DFT results

HBO2 (space group Pca21) / r2SCAN / E_form -1.96 eV atom⁻¹ [observed: HBO2 (phase not stated): formation enthalpy -794.25 kJ/mol (298.15 K)]
CaSeO4 (space group Ima2, orthorhombic) / r2SCAN / E_form -1.36 eV atom⁻¹ [observed: CaSeO4 (phase not stated): formation enthalpy -265.25 kcal/mol (298 K)]